DFT results

Within r2SCAN+rVV10, a free-standing (111) film of 8 cation layers cut from polar orthorhombic (Pca21) Hf0.5Zr0.5O2 (polar axis c, Hf and Zr in alternate planes, with 1 × (F⁻ added on the positive face and O replaced by F on the negative face) per 45 Å² cell) (remark: not checked against measurements) is found to have an avg. O bond length (O CN = 4, positive polar face) of 2.18 Å and an average q_Bader of O bound to 4 cations (P+ face) of -1.35 e.